Compound, System, Theory, Remark, Thermochemical threshold energy at 0 K [eV]
the gas-phase dissociative ionization e⁻ + RuO2I → RuOI + O⁺ + 2 e⁻, -, B2GP-PLYP-D3(BJ)//ωB97X-D3(BJ), not checked against measurements; a ground state's spin is unsure, 19.17
gas-phase dissociative electron attachment e⁻ + NEt3 → NEt2 + C2H5⁻, parent molecule: triethylamine, CCSD(T)//ωB97X-D3(BJ), not checked against measurements, 3.41